Simulation summary

Q: What does DFT (PBEsol) give for trigonal Ag3Sn (P-3m1)?
A: The density of states within about 0.2 eV of the Fermi level is 0.294 states/eV per atom, the mean Fermi velocity is 11.12 10⁵ m/s, the Drude plasma energy (mean over directions) is 8.261 eV, the Drude plasma energy (in the basal plane) is 8.523 eV, the Drude plasma energy (along c) is 7.710 eV and the resistivity times mean free path, ρλ (mean over directions) is 9.500 10⁻¹⁶ Ω m².

Task: estimate the WC result for tetragonal Al2N (I4_1/amd).
Answer: density of states within about 0.2 eV of the Fermi level 0.384 states/eV per atom